Calculations on NaBS2 in R-3c, no. 167 with r²SCAN+rVV10 yield a bulk modulus K of 25 GPa. Calculations on Ga2Sn2S5 in Pna21 with r2SCAN meta-GGA yield a bulk modulus K of 27 GPa. Calculations on Co3Al2B2 in Cmmm, no. 65 with r2SCAN meta-GGA yield a bulk modulus K of 205 GPa. With r²SCAN+rVV10, we obtain for Ba2ZrS4 in P4_2/ncm, no. 138 a bulk modulus K of 61 GPa. Calculations on Mn4Sb2O9 in P-3c1, no. 165 with r2SCAN meta-GGA yield a bulk modulus K of 157 GPa. Calculations on ErCr4Al8 in I4/mmm, no. 139 with r2SCAN meta-GGA yield a bulk modulus K of 99 GPa. With r2SCAN meta-GGA, we obtain for ScSnO in P4/nmm, no. 129 a bulk modulus K of 88 GPa. With r2SCAN meta-GGA, we obtain for GaAlTe2 in P-6m2, no. 187 a bulk modulus K of 18 GPa. Calculations on La2YC in P-3m1, no. 164 with r2SCAN meta-GGA yield a bulk modulus K of 41 GPa. Calculations on Rh4Zn3As in Im-3m, no. 229 with r2SCAN meta-GGA yield a bulk modulus K of 204 GPa. Calculations on Sc3ZnTl2 in P4/mmm, no. 123 with r2SCAN meta-GGA yield a bulk modulus K of 75 GPa. Calculations on Sn2SeS in Pmn2_1, no. 31 with r²SCAN+rVV10 yield a bulk modulus K of 31 GPa. With r2SCAN meta-GGA, we obtain for Sc3CO2 in Immm a bulk modulus K of 182 GPa. Calculations on LiNbB4 in P6/mmm, no. 191 with r2SCAN meta-GGA yield a bulk modulus K of 152 GPa. With r²SCAN+U, we obtain for CuGaO3 in R-3, no. 148 a bulk modulus K of 213 GPa. With r2SCAN meta-GGA, we obtain for Li5YS4 in P2/m, no. 10 a bulk modulus K of 49 GPa. With r2SCAN meta-GGA, we obtain for Sc3CuGe3 in C2/m, no. 12 a bulk modulus K of 103 GPa. With r2SCAN meta-GGA, we obtain for Na2ZrSe3 in C2/m, no. 12 a bulk modulus K of 39 GPa. Calculations on MgFeCrO4 in Imma with r2SCAN meta-GGA yield a bulk modulus K of 180 GPa. Calculations on Cu3SbS3 in P2_12_12_1, no. 19 with r²SCAN+rVV10 yield a bulk modulus K of 49 GPa. Calculations on Pr3SbTe2 in C2/m, no. 12 with r²SCAN+rVV10 yield a bulk modulus K of 61 GPa. Calculations on Fe6Ga in R-3m, no. 166 with r²SCAN+rVV10 yield a bulk modulus K of 179 GPa. With r²SCAN+rVV10, we obtain for Mg3ZnSe4 in Pmn21 a bulk modulus K of 54 GPa. With r2SCAN meta-GGA, we obtain for Sc7Al3 in Cmmm, no. 65 a bulk modulus K of 68 GPa.